low-density amorphous structure of InGaZnO4 at 5.53 grams per cubic centimetre, O atom (bonded to 4 In at 2.05 to 2.25 Å), pristine structure from quench run 5 by r²SCAN with semicore states (remark: such values missed their lab check; a learned potential made the glass) → quadrupole coupling C_Q of ¹⁷O -1.53 MHz